Calculated properties

[GFN1-xTB (tight binding)] rhombohedral Bi₂Se₃ [R-3m, #166], +1% biaxial strain in the (0001) plane: E_strained − E_unstrained = 1.215 meV per atom, mean biaxial stress (tension positive) = 0.743 GPa
[PET-MAD-S 1.6+D3(BJ) (machine-learned potential)] KGe₃P₃ [Pmc2₁, #26], +2.4% biaxial strain in the (001) plane: E_strained − E_unstrained = 6.414 meV per atom, mean biaxial stress (tension positive) = 1.637 GPa
[DFT-PBE] SnSi3Ge4 [P3m1], +3.6% biaxial strain in the (0001) plane: E_strained − E_unstrained = 28.10 meV per atom, mean biaxial stress (tension positive) = 4.885 GPa
[Stillinger-Weber (force field)] Zn₇S₄Se₃ [R3m, #160], +1.6% biaxial strain in the (0001) plane, other dimensions held: E_strained − E_unstrained = 6.176 meV per atom, mean biaxial stress (tension positive) = 2.830 GPa
[MACE-MPA-0 (machine-learned potential)] ordered Cd₀.₅Zn₀.₅Al₂O₄ [F-43m, #216], +4.5% uniaxial strain along [110]: E_strained − E_unstrained = 12.55 meV per atom, uniaxial tensile stress (negative in compression) = 8.673 GPa
[DFT-PBEsol] ordered W₀.₅Mo₀.₅O₃ [P4/nmm, #129], +3% biaxial strain in the (001) plane, other dimensions held: E_strained − E_unstrained = 36.78 meV per atom, mean biaxial stress (tension positive) = 13.77 GPa
[PBE+D3(BJ)] CdI2-type HfSe₂, +1.5% biaxial strain in the (0001) plane, other dimensions held: E_strained − E_unstrained = 3.936 meV per atom, mean biaxial stress (tension positive) = 2.042 GPa
[PET-OMat-S (machine-learned potential)] alpha′-CoFe, +2% uniaxial strain along [111]: E_strained − E_unstrained = 4.030 meV per atom, uniaxial tensile stress (negative in compression) = 5.492 GPa
[DFT (LDA)] antiperovskite Ca₃SnO [Pm-3m, #221], +2.25% shear strain between [001] and [110]: E_strained − E_unstrained = 1.900 meV per atom, shear component of the stress tensor = 1.301 GPa
[PET-MAD-S 1.6 (machine-learned potential)] TiCrC2 [R-3m], +1.6% biaxial strain in the (0001) plane, other dimensions held: E_strained − E_unstrained = 9.415 meV per atom, mean biaxial stress (tension positive) = 9.950 GPa
[GFN1-xTB (tight binding)] Ga2AlAs3 [Imm2], +1.6% biaxial strain in the (001) plane: E_strained − E_unstrained = 2.875 meV per atom, mean biaxial stress (tension positive) = 1.182 GPa
[SevenNet-0 (machine-learned potential)] Co₄NiSi₁₀ [R-3m, #166], +1% biaxial strain in the (0001) plane: E_strained − E_unstrained = 1.240 meV per atom, mean biaxial stress (tension positive) = 1.574 GPa